Simulation summary

| Compound | Method | Hole barrier from BN into ZnSiO₃ [eV] | Electron barrier from ZnSiO₃ into BN [eV] |
|---|---|---|---|
| c-BN(111)A grown on monoclinic ZnSiO₃(100), lattice match 2 | r²SCAN+rVV10 with HSE06 band edges | 2.58 | 2.82 |